zircon (ZrSiO4), biaxially strained by +3% in the (110) plane by rigid-ion Morse (force field) => energy difference ΔE with respect to the unstrained lattice 20.18 meV/atom, average in-plane stress (tensile positive) 9.502 GPa
GeSi3 in No. 10, biaxially strained by -1% in the (010) plane by optB88-vdW => energy difference ΔE with respect to the unstrained lattice 2.591 meV/atom, average in-plane stress (tensile positive) -1.980 GPa
hexagonal BN, uniaxial strain ε = +0.5% along [11-20] by DFT-LDA => energy difference ΔE with respect to the unstrained lattice 0.570 meV/atom, tension-positive uniaxial stress 4.274 GPa
Sn3O4 in No. 14, biaxially strained by +1.2% in the (100) plane by rVV10 => energy difference ΔE with respect to the unstrained lattice 2.055 meV/atom, average in-plane stress (tensile positive) 1.570 GPa
BaAl2O4 in No. 40, biaxially strained by +2% in the (001) plane by AM05 => energy difference ΔE with respect to the unstrained lattice 6.530 meV/atom, average in-plane stress (tensile positive) 3.406 GPa
SiSn in No. 51, biaxially strained by +2.4% in the (001) plane by GFN1-xTB (tight binding) => energy difference ΔE with respect to the unstrained lattice 7.492 meV/atom, average in-plane stress (tensile positive) 1.741 GPa
3R-AgGaO2, +4.5% [1-100]/[11-20] shear strain by PET-OMat-S (machine-learned potential) => energy difference ΔE with respect to the unstrained lattice 5.449 meV/atom, shearing stress (τ) 3.096 GPa
ZnCdGa4O8 in C2/m, +2.4% shear strain between [001] and [010] by r2SCAN+D3(BJ)-ATM => energy difference ΔE with respect to the unstrained lattice 1.061 meV/atom, shearing stress (τ) 1.317 GPa
α-Li2O, (110) in-plane biaxial strain of -4.5%, no out-of-plane cell relaxation by GGA-PBEsol => energy difference ΔE with respect to the unstrained lattice 26.34 meV/atom, average in-plane stress (tensile positive) -11.94 GPa
Ca5NbO6 in No. 12, uniaxial strain ε = +1.2% along [100] by HSE => energy difference ΔE with respect to the unstrained lattice 1.189 meV/atom, tension-positive uniaxial stress 2.458 GPa
InAlS3 in R3m, +0.75% biaxial strain in the (0001) plane by vdW-DF2 => energy difference ΔE with respect to the unstrained lattice 0.981 meV/atom, average in-plane stress (tensile positive) 0.827 GPa
PbGe8Si3 in No. 156, +0.75% [1-100]/[11-20] shear strain by WC => energy difference ΔE with respect to the unstrained lattice 0.032 meV/atom, shearing stress (τ) 0.127 GPa